With PBEsol, we obtain for the (101) surface of Hf4VGa3 in I4/mcm (11.6 Å film) a surface energy of 2.1 J/m^2.
With PBEsol, we obtain for a (010)-oriented Ca$_3$Ga$_4$Al$_2$ surface in C2/m (d$_{slab}$ = 8.8 Å) a surface energy of 1.1 J/m^2.
With SevenNet-0 (machine-learned potential), we obtain for the point defect $\mathrm{Fe_{Mn}}$ in MnPtNi$_2$N in P4/mmm (substituted fraction x = 1/8) a ΔE$_{sub}$ of 0.7 eV.
With HISS, we obtain for a (100)-oriented LaPtAlSi$_2$ surface in I4mm (d$_{slab}$ = 8.7 Å) an E$_{vac}$ − E$_F$ of 4.1 eV.
With r2SCAN+SOC, we obtain for the point defect $\mathrm{Ca_{i}}^{0}$ in Ca$_2$SnBiO$_6$ in R3 (30-atom host supercell, chemical potentials taken from the elemental phases) an energy of formation of -3.3 eV.
With HSE06, we obtain for a (11$\bar{2}$0)-oriented Cd$_3$Zn$_2$S$_2$Se$_3$ surface in R3m (d$_{slab}$ = 4.1 Å) a surface energy of 0.2 J/m^2.
With r2SCAN, we obtain for the point defect $\mathrm{Cu_{Pd}}$ in A15 Ti$_3$Pd (substituted fraction x = 1/8) a ΔE$_{sub}$ of 1.2 eV.
Calculations on a (110)-oriented Co$_5$Si surface in P4/mmm (d$_{slab}$ = 5.4 Å) with PBEsol yield an E$_{vac}$ − E$_F$ of 4.9 eV.
With r2SCAN+rVV10, we obtain for InBiS$_2$ in Cm a B$_0$ of 30 GPa.
With r2SCAN+SOC, we obtain for MgLa$_2$Au$_3$Ga$_4$ in P$\bar{4}$m2 an electronic density of states near the Fermi level (within about 0.4 eV) of 0.462 states/eV per atom.
Calculations on the (100) surface of Ca5LaN4 in C2/m (15.2 Å film) with PBEsol yield a surface energy of 0.6 J/m^2.
With r2SCAN, we obtain for the point defect $\mathrm{Cu_{i}}^{0}$ in chalcocyanite (CuSO$_4$) (48-atom host supercell, chemical potentials taken from the elemental phases) (remark: not the ground state) an energy of formation of 0.7 eV.
With r2SCAN+D3(BJ)-ATM, we obtain for a (10$\bar{1}$1)-oriented Ca$_6$Sn$_2$O surface in P$\bar{3}$m1 (d$_{slab}$ = 12.3 Å) a surface energy of 0.9 J/m^2.
Calculations on the point defect $\mathrm{V_{Hf}}^{0}$ (site 2 of 3) in Hf$_5$ZrC$_2$N$_4$ in P$\bar{3}$m1 (36-atom supercell) with r2SCAN-L yield an electronic density of states near the Fermi level (within about 0.4 eV) of 0.228 states/eV per atom.
Calculations on a (100)-oriented Ba$_3$In$_2$Ge$_2$ surface in Immm (d$_{slab}$ = 6.7 Å) with r2SCAN yield an electronic density of states near the Fermi level (within about 0.2 eV) of 0.663 states/eV per atom.
Calculations on MgIn$_2$Se$_4$ in Fd$\bar{3}$m with CAM-B3LYP yield a calculated widest DOS gap near the Fermi level E$_F$ of 4.268 eV and a calculated energy gap between occupied and unoccupied states of 4.268 eV.
With LDA, we obtain for Pd$_2$AuAgSn$_4$ in P$\bar{3}$m1 a calculated bandgap of 0.0 eV.
With r2SCAN+rVV10, we obtain for the (10-10) surface of LaScNiP2 in P63mc (6.9 Å film) an E$_{vac}$ − E$_F$ of 3.3 eV.
With PBEsol, we obtain for the point defect $\mathrm{Sc_{Mn}}^{0}$ in ScMnGe in P31m (27-atom supercell) an electronic density of states near the Fermi level (within about 0.4 eV) of 0.687 states/eV per atom, a DOS spin polarization near E$_F$ of -31.30 %, a total spin moment m$_s$ of the cell of 15.77 μB and a highest spin magnetic moment among all atomic sites of 2.250 μB.
Calculations on InAsO$_4$ in Cmcm with HSE06 yield a calculated widest DOS gap near the Fermi level E$_F$ of 3.519 eV and a calculated energy gap between occupied and unoccupied states of 3.519 eV.
With HSE06, we obtain for a neutral C vacancy (next to 2 Ta, 2 V and 2 W) in Ta5W2VC8 in Cm (48-atom cell, from the pure elements) (remark: doubtful: it includes the strain energy of another functional's geometry) an energy of formation of -0.2 eV.
Calculations on a (100)-oriented Al$_5$P$_2$Sb$_3$ surface in I$\bar{4}$m2 (d$_{slab}$ = 8.3 Å) with mBEEF yield a calculated bandgap of 1.1 eV.
With r2SCAN, we obtain for the point defect $\mathrm{V_{N}}^{0}$ in Zr$_4$N in Pm$\bar{3}$m (40-atom supercell) an average outward relaxation of the first-neighbor shell around the defect of 0.054 Å and a largest displacement of a host atom of 0.054 Å.
With TM, we obtain for HfMoO4 in Cmmm an electronic density of states near the Fermi level (within about 0.4 eV) of 0.315 states/eV per atom, a DOS spin polarization near E$_F$ of 98.86 % and a highest spin magnetic moment among all atomic sites of 1.723 μB.